Relaxed structures from a DFT study of these cases:
- a Si dangling bond (backed by two Si and one O) with added NH2 near the interface of Al2O3 on Si(001)
- a Si dangling bond (backed by two Si and one O) near the interface of Al2O3 on Si(001)

They can include metastable forms and reference structures, such as a clean host or a free molecule. Learned potentials proposed many of the starting structures, and made any amorphous part.

A periodic cell (Al54H5NO93Si104, charge +1, net moment 1 μB), relaxed in r2SCAN:
257
Lattice="10.8885 0 0 0 10.8885 0 0.0498 0.3116 31.9149" pbc="T T T"
O 1.477 4.152 0.071
O 4.005 7.086 0.115
Si 8.311 2.569 0.539
Si 0.262 5.226 0.525
Si 5.073 5.905 0.52
Si 6.004 10.37 0.506
Si 10.635 0.43 0.649
Si 2.548 3.018 0.624
Si 7.721 8.699 0.63
Si 3.016 8.243 0.737
Si 6.854 1.291 1.845
Si 1.377 6.908 1.802
Si 6.779 6.928 1.843
Si 9.55 4.128 1.863
Si 4.088 4.238 1.897
Si 9.476 9.653 1.856
Si 1.378 1.482 1.963
Si 4.308 9.636 2.026
Si 5.499 2.792 3.137
Si 2.817 0.109 3.236
Si 8.193 5.551 3.155
Si 0.018 8.268 3.154
Si 8.2 0.086 3.338
Si 10.872 2.821 3.318
Si 2.704 5.573 3.264
Si 5.538 8.221 3.388
Si 6.843 4.171 4.529
Si 1.399 9.619 4.542
Si 4.133 1.502 4.588
Si 1.369 4.207 4.63
Si 4.092 6.885 4.645
Si 9.541 6.924 4.551
Si 9.554 1.452 4.674
Si 6.873 9.605 4.708
Si 5.484 5.513 5.943
Si 0.061 0.08 5.96
Si 5.472 0.122 5.981
Si 2.755 2.839 5.963
Si 8.179 2.845 5.969
Si 10.897 5.578 5.961
Si 8.237 8.246 6.015
Si 2.736 8.275 5.961
Si 1.399 1.459 7.322
Si 6.834 1.483 7.344
Si 4.12 4.189 7.319
Si 9.545 4.207 7.325
Si 1.383 6.927 7.332
Si 6.834 6.883 7.326
Si 4.097 9.636 7.324
Si 9.597 9.631 7.34
Si 2.744 0.1 8.703
Si 8.222 0.112 8.688
Si 0.021 2.826 8.681
Si 5.466 2.847 8.698
Si 2.766 5.557 8.679
Si 8.197 5.552 8.711
Si 0.047 8.289 8.714
Si 5.472 8.269 8.681
Si 4.109 1.473 10.029
Si 1.39 4.197 10.022
Si 9.554 6.946 10.046
Si 6.853 9.634 10.031
Si 9.557 1.475 10.08
Si 6.835 4.194 10.064
Si 4.122 6.908 10.061
Si 1.385 9.643 10.091
Si 5.51 0.144 11.37
Si 2.733 2.817 11.388
Si 8.166 2.827 11.448
Si 0.033 5.579 11.374
Si 5.52 5.579 11.449
Si 2.754 8.264 11.429
Si 8.201 8.291 11.442
Si 10.904 10.998 11.478
Si 4.147 4.144 12.697
Si 9.528 4.262 12.711
Si 4.171 9.66 12.68
Si 1.389 1.492 12.806
Si 6.814 1.456 12.838
Si 1.368 6.904 12.781
Si 6.889 6.937 12.852
Si 9.505 9.658 12.853
Si 2.806 5.492 14.027
Si 10.828 2.913 14.074
Si 5.52 8.401 14.122
Si 2.842 10.969 14.075
Si 5.434 2.836 14.187
Si 8.261 5.546 14.24
Si 10.866 8.25 14.176
Si 8.133 11.012 14.293
Si 4.144 6.941 15.264
Si 1.429 4.158 15.377
Si 1.418 9.656 15.372
Si 9.481 1.632 15.532
Si 6.818 4.173 15.543
Si 4.081 1.449 15.574
Si 9.584 6.921 15.686
Si 6.749 9.67 15.735
Si 0.432 0.57 16.447
Si 2.137 2.254 16.605
Si 2.667 8.122 16.63
Si 5.677 5.882 16.669
Si 0.507 5.785 16.777
Si 5.571 0.425 17.137
Si 7.942 2.713 17.073
O 1.563 7.001 17.146
Si 7.966 8.086 17.051
O 6.845 6.888 17.284
O 6.947 1.376 17.53
H 4.89 5.333 17.788
O 3.598 8.706 17.793
H 0.093 0.269 17.863
O 0.419 5.026 18.215
O 2.196 2.342 18.258
O 8.525 8.747 18.401
O 8.288 3.356 18.484
O 5.159 0.383 18.758
Al 1.613 0.853 19.328
Al 1.042 3.631 19.282
O 1.516 10.029 19.27
Al 7.015 0.887 19.451
Al 3.748 8.266 19.463
O 8.776 0.619 19.621
O 2.484 4.672 19.615
O 5.454 7.63 19.583
O 0.332 2.048 19.691
O 5.392 4.724 19.833
Al 1.164 6.053 19.789
O 7.922 5.623 19.874
Al 8.651 9.636 19.948
O 2.258 7.477 20
Al 6.257 6.164 20.051
O 10.699 7.219 20.107
Al 7.647 3.786 20.177
O 6.58 2.316 20.325
O 6.905 10.152 20.303
Al 0.869 8.794 20.365
Al 4.419 0.204 20.46
O 2.874 1.046 20.558
Al 3.892 4.44 20.601
O 0.252 4.689 20.585
Al 9.828 1.6 20.658
Al 9.133 6.632 20.727
O 4.287 9.391 20.719
O 10.188 9.655 20.803
Al 6.035 8.703 20.992
O 8.099 8.119 21.099
O 9.074 3.133 21.184
O 4.128 3.039 21.636
O 6.101 6.662 21.788
O 5.249 0.737 21.931
O 3.409 5.51 22.028
O 10.629 0.946 22.068
Al 2.794 1.938 22.092
Al 5.848 2.518 22.083
O 6.931 4.081 22.058
O 1.393 9.234 22.114
Al 10.462 4.439 22.18
O 9.093 5.691 22.253
O 1.518 3.16 22.394
Al 10.653 10.05 22.529
Al 4.653 6.491 22.768
O 6.242 9.157 22.75
O 7.368 1.692 22.923
Al 8.213 8.467 22.907
Al 6.685 10.95 22.936
Al 8.33 3.138 22.995
Al 2.182 4.671 23.024
O 0.732 5.637 23.061
Al 7.226 5.595 23.119
O 10.008 8.325 23.174
O 3.989 7.992 23.269
O 8.374 10.241 23.267
O 2.173 0.934 23.375
Al 2.436 8.8 23.424
O 10.073 3.176 23.479
Al 0.424 1.805 23.57
O 5.279 2.756 23.964
O 5.493 5.587 23.99
Al 10.913 7.021 23.954
O 7.668 7.167 23.974
O 7.943 4.365 24.323
Al 4.987 9.203 24.286
O 10.774 10.837 24.267
O 2.98 4.168 24.489
O 5.743 10.849 24.51
O 1.469 7.875 24.586
Al 4.757 4.228 24.73
O 3.215 9.795 24.724
Al 9.158 10.501 24.86
Al 2.169 0.461 25.136
Al 5.087 1.448 25.095
O 10.263 6.167 25.348
O 1.052 2.067 25.359
Al 8.866 5.088 25.598
O 5.72 8.31 25.641
O 3.466 1.604 25.718
Al 7.418 7.716 25.668
O 8.604 9.055 25.715
Al 2.356 3.14 25.925
O 8.544 0.62 26.189
Al 1.998 8.462 26.222
O 4.519 4.374 26.501
O 7.748 6.137 26.469
O 1.488 10.244 26.503
O 5.887 2.041 26.554
O 1.855 4.876 26.681
O 3.47 7.462 26.745
O 9.875 4.245 26.797
Al 0.268 5.768 26.908
Al 3.434 5.734 27.08
Al 7.35 1.386 27.185
O 0.781 7.532 27.169
Al 5.193 8.149 27.409
Al 8.274 9.794 27.378
Al 4.744 2.856 27.705
O 7.249 8.341 27.661
O 2.837 2.911 27.836
Al 0.499 10.936 27.822
Al 9.643 3.013 27.981
O 9.988 9.786 27.971
O 7.929 2.704 28.14
Al 7.612 6.654 28.191
O 5.654 6.582 28.25
O 7.087 10.913 28.25
O 10.558 1.549 28.351
O 4.69 9.44 28.394
Al 10.664 8.184 28.485
O 9.398 7.002 28.623
Al 1.865 4.281 28.735
O 0.439 5.3 28.676
O 4.517 1.373 28.799
O 3.307 5.353 28.857
O 5.603 3.808 28.98
O 1.88 11.121 29.032
Al 5.472 10.769 29.118
Al 2.825 1.731 29.308
O 7.928 5.294 29.319
Al 5 5.436 29.397
Al 7.31 3.677 29.528
Al 9.777 5.467 29.63
O 9.769 3.558 29.685
O 1.467 2.886 29.825
O 0.686 8.654 29.824
Al 10.78 2.137 30.146
Al 1.461 10.024 30.379
O 5.666 10.892 30.869
O 0.375 0.473 31.021
O 5.508 5.563 31.025
H 4.421 2.723 31.073
O 7.447 3.171 31.172
O 10.325 5.999 31.19
H 8.179 8.635 31.158
N 3.505 2.313 31.277
O 2.597 9.677 31.594
H 3.754 1.433 31.738
O 9.719 1.978 31.873

A periodic cell (Al54H5NO93Si104), relaxed in HSE06:
257
Lattice="10.8885 0 0 0 10.8885 0 0.0498 0.3116 31.9149" pbc="T T T"
O 1.474 4.146 0.091
O 4.004 7.089 0.13
Si 8.324 2.578 0.542
Si 0.265 5.226 0.533
Si 5.077 5.913 0.523
Si 6.008 10.376 0.517
Si 2.549 3.024 0.645
Si 10.643 0.45 0.655
Si 7.726 8.714 0.66
Si 3.014 8.239 0.754
Si 6.864 1.301 1.848
Si 1.379 6.907 1.818
Si 9.552 4.138 1.873
Si 4.098 4.247 1.905
Si 6.78 6.937 1.856
Si 9.486 9.671 1.872
Si 1.382 1.491 1.984
Si 4.308 9.642 2.031
Si 5.51 2.802 3.144
Si 2.826 0.117 3.249
Si 8.198 5.562 3.165
Si 0.026 8.279 3.164
Si 8.208 0.102 3.348
Si 10.878 2.835 3.331
Si 2.715 5.58 3.275
Si 5.541 8.234 3.395
Si 6.852 4.181 4.54
Si 4.145 1.513 4.597
Si 1.379 4.216 4.642
Si 9.548 6.935 4.561
Si 1.409 9.628 4.554
Si 9.562 1.466 4.687
Si 4.1 6.896 4.656
Si 6.881 9.618 4.714
Si 5.495 5.526 5.947
Si 0.072 0.093 5.964
Si 5.484 0.135 5.986
Si 2.766 2.85 5.968
Si 8.189 2.859 5.978
Si 0.019 5.592 5.965
Si 2.747 8.286 5.968
Si 8.246 8.26 6.019
Si 1.413 1.471 7.33
Si 4.132 4.2 7.325
Si 9.559 4.22 7.332
Si 1.395 6.938 7.341
Si 6.846 6.895 7.332
Si 4.11 9.648 7.329
Si 9.609 9.644 7.345
Si 6.846 1.495 7.353
Si 2.759 0.112 8.7
Si 8.238 0.125 8.687
Si 0.036 2.84 8.678
Si 5.479 2.861 8.698
Si 2.781 5.57 8.678
Si 8.212 5.566 8.708
Si 0.061 8.304 8.712
Si 5.486 8.283 8.678
Si 4.123 1.485 10.031
Si 1.407 4.208 10.023
Si 9.57 6.96 10.047
Si 6.87 9.646 10.031
Si 9.575 1.488 10.082
Si 6.851 4.209 10.064
Si 4.138 6.922 10.062
Si 1.401 9.656 10.092
Si 5.53 0.159 11.359
Si 2.749 2.829 11.379
Si 8.183 2.841 11.434
Si 0.054 5.596 11.362
Si 5.541 5.597 11.436
Si 2.77 8.277 11.418
Si 8.217 8.304 11.431
Si 0.036 0.125 11.469
Si 4.165 4.163 12.685
Si 9.548 4.277 12.7
Si 4.191 9.673 12.67
Si 1.409 1.506 12.807
Si 6.835 1.47 12.831
Si 1.388 6.917 12.777
Si 6.909 6.953 12.849
Si 9.526 9.669 12.844
Si 2.83 5.506 14.004
Si 10.848 2.93 14.052
Si 5.537 8.412 14.1
Si 2.867 10.984 14.056
Si 5.457 2.855 14.159
Si 8.286 5.563 14.218
Si 10.886 8.265 14.157
Si 8.158 11.026 14.268
Si 4.162 6.957 15.258
Si 1.442 4.185 15.358
Si 1.449 9.664 15.355
Si 9.505 1.649 15.515
Si 6.842 4.19 15.523
Si 4.106 1.472 15.554
Si 9.605 6.938 15.677
Si 6.773 9.683 15.712
Si 0.473 0.598 16.398
Si 2.159 2.281 16.563
Si 5.71 5.898 16.641
Si 2.683 8.128 16.607
Si 0.523 5.803 16.755
Si 7.964 2.728 17.038
Si 7.985 8.105 17.021
Si 5.604 0.44 17.091
O 1.576 7.015 17.137
O 6.864 6.912 17.272
O 6.979 1.384 17.503
H 0.159 0.309 17.826
H 4.939 5.341 17.767
O 3.597 8.706 17.79
O 2.182 2.362 18.224
O 0.442 5.048 18.205
O 8.533 8.763 18.384
O 8.292 3.357 18.464
O 5.197 0.398 18.722
Al 1.619 0.866 19.292
Al 1.063 3.638 19.253
O 1.504 10.045 19.284
Al 7.034 0.904 19.408
Al 3.737 8.276 19.453
O 8.792 0.624 19.609
O 2.497 4.679 19.613
O 5.437 7.623 19.616
O 0.351 2.061 19.689
O 5.397 4.725 19.834
Al 1.163 6.057 19.761
O 7.922 5.622 19.866
Al 8.656 9.645 19.925
O 2.251 7.486 19.999
Al 7.654 3.785 20.145
Al 6.26 6.163 20.059
O 10.697 7.217 20.1
O 6.59 2.317 20.308
O 6.918 10.173 20.289
Al 4.447 0.231 20.409
Al 0.864 8.796 20.357
O 2.9 1.068 20.512
Al 9.842 1.608 20.639
Al 3.899 4.443 20.598
O 0.273 4.686 20.574
Al 9.127 6.642 20.708
O 4.294 9.423 20.681
O 10.178 9.645 20.805
Al 6.032 8.739 20.962
O 8.088 8.121 21.082
O 9.077 3.138 21.163
O 4.139 3.042 21.634
O 6.121 6.627 21.802
O 5.25 0.747 21.908
O 3.417 5.505 22.033
O 10.628 0.944 22.054
Al 2.819 1.918 22.069
Al 5.861 2.518 22.061
O 6.941 4.073 22.052
O 1.386 9.224 22.112
Al 10.454 4.451 22.153
O 9.098 5.703 22.235
O 1.543 3.133 22.401
Al 10.655 10.05 22.52
O 6.233 9.159 22.727
Al 4.664 6.487 22.765
O 7.37 1.692 22.911
Al 8.212 8.465 22.886
Al 6.679 10.952 22.912
Al 8.335 3.14 22.968
Al 2.185 4.657 23.011
O 0.735 5.624 23.052
Al 7.228 5.594 23.102
O 10.004 8.324 23.172
O 2.186 0.908 23.348
O 3.992 7.993 23.253
O 8.361 10.236 23.261
O 10.081 3.181 23.444
Al 2.434 8.791 23.412
Al 0.445 1.819 23.529
Al 10.916 7.015 23.935
O 5.286 2.756 23.962
O 5.494 5.587 23.996
O 7.668 7.17 23.961
O 7.962 4.371 24.304
Al 4.986 9.2 24.271
O 10.772 10.835 24.254
O 2.983 4.175 24.487
O 5.725 10.849 24.483
O 1.473 7.862 24.571
Al 4.758 4.225 24.719
O 3.202 9.771 24.729
Al 9.157 10.493 24.844
Al 2.158 0.459 25.114
Al 5.088 1.447 25.084
O 1.067 2.07 25.324
O 10.279 6.161 25.336
Al 8.879 5.092 25.581
O 5.726 8.318 25.631
O 3.465 1.594 25.697
Al 7.422 7.718 25.652
O 8.607 9.051 25.702
Al 2.373 3.13 25.906
O 8.528 0.601 26.179
Al 2.013 8.468 26.198
O 4.527 4.369 26.491
O 7.765 6.144 26.453
O 1.491 10.249 26.5
O 5.884 2.027 26.554
O 1.867 4.866 26.686
O 3.481 7.459 26.738
O 9.881 4.244 26.784
Al 0.279 5.769 26.895
Al 3.45 5.731 27.07
O 0.794 7.533 27.147
Al 7.352 1.381 27.184
Al 5.208 8.152 27.402
Al 8.275 9.8 27.355
O 7.258 8.341 27.644
Al 4.756 2.858 27.706
O 2.857 2.905 27.823
Al 0.51 10.927 27.832
O 9.986 9.79 27.945
Al 9.655 3.014 27.972
O 7.942 2.701 28.13
O 5.67 6.583 28.239
Al 7.629 6.657 28.173
O 10.568 1.548 28.345
O 7.095 10.912 28.25
O 4.715 9.441 28.392
Al 10.67 8.192 28.453
O 9.413 7.006 28.613
Al 1.878 4.285 28.701
O 0.45 5.304 28.659
O 4.529 1.38 28.813
O 3.326 5.348 28.842
O 5.626 3.815 28.972
O 1.891 11.136 29.038
Al 5.484 10.77 29.128
Al 2.835 1.745 29.309
O 7.948 5.298 29.301
Al 5.018 5.44 29.39
Al 7.336 3.682 29.522
Al 9.796 5.473 29.62
O 9.78 3.561 29.67
O 1.477 2.902 29.8
O 0.691 8.7 29.771
Al 10.797 2.146 30.139
Al 1.467 10.041 30.384
O 5.683 10.885 30.875
O 0.389 0.493 31.028
O 5.504 5.583 31.02
H 4.404 2.736 31.085
O 7.473 3.189 31.168
O 10.348 5.991 31.181
H 8.188 8.652 31.19
N 3.492 2.323 31.286
O 2.578 9.658 31.604
H 3.741 1.445 31.746
O 9.734 1.994 31.872
